Simulation summary

| Crystal | Case | Functional | Remark | Isotropic ¹⁷O hyperfine coupling [MHz] | Principal ¹⁷O hyperfine value (smallest in size) [MHz] | Principal ¹⁷O hyperfine value (middle in size) [MHz] | Principal ¹⁷O hyperfine value (largest in size) [MHz] |
|---|---|---|---|---|---|---|---|
| amorphous In-Zn-O with In:Zn = 5:1 | O atom (neighbours Zn at 1.96 Å (which has 4 O), In at 2.14 Å (5 O), In at 2.20 Å (5 O), In at 2.30 Å (4 O); 4.06 Å from the defect) at an O vacancy (charge +1; the missing O was bonded to 3 In; nearest metals In at 2.3 Å, In at 2.4 Å, In at 2.8 Å, In at 3.0 Å and In at 3.2 Å) | HSE06 on r²SCAN geometries | not checked against measurements; a learned potential made the glass; it may ionize in a larger cell; this form is never the stable one in HSE06 | -68.6 | -60.7 | -61.2 | -83.8 |
| amorphous In-Ga-Zn-O (In:Ga:Zn = 1:3:6) | O atom (neighbours Ga at 1.85 Å (which has 3 O), Ga at 1.86 Å (4 O), Zn at 2.08 Å (4 O); 2.98 Å from the defect) at an O vacancy (charge +1; the missing O was bonded to 2 Ga and 2 Zn; nearest metals Ga at 1.9 Å, Zn at 2.4 Å, Zn at 2.4 Å, Ga at 2.7 Å and Ga at 3.5 Å) | HSE06 on r²SCAN geometries | not checked against measurements; a learned potential made the glass; this form is never the stable one in HSE06 | -54.5 | -41.8 | -42.8 | -79.0 |
| amorphous Ga-Zn-O with Ga:Zn = 5:1 | O atom (neighbours Ga at 1.87 Å (which has 4 O), Ga at 1.94 Å (4 O), Zn at 2.06 Å (4 O), Ga at 2.26 Å (5 O); 2.4 Å from the defect) at an O vacancy (charge +1; the missing O was bonded to 3 Ga; nearest metals Ga at 1.9 Å, Ga at 2.1 Å, Ga at 2.4 Å, Ga at 2.4 Å and Ga at 3.2 Å) | LAK on r²SCAN geometries | not checked against measurements; a learned potential made the glass; this form is never the stable one in HSE06 | -53.8 | -39.4 | -39.7 | -82.4 |
| amorphous InGaZnO4 (a-InGaZnO4) | O atom (neighbours Ga at 1.86 Å (which has 3 O), Ga at 1.86 Å (4 O), In at 2.33 Å (5 O), Zn at 2.45 Å (5 O); 2.56 Å from the defect) at an O vacancy (charge +1; the missing O was bonded to 2 In and 1 Ga; nearest metals In at 1.7 Å, Ga at 1.9 Å, In at 2.3 Å, Ga at 3.7 Å and Ga at 3.7 Å) | HSE06 on r²SCAN geometries | not checked against measurements; a learned potential made the glass; this form is never the stable one in HSE06 | -56.0 | -46.9 | -47.1 | -74.1 |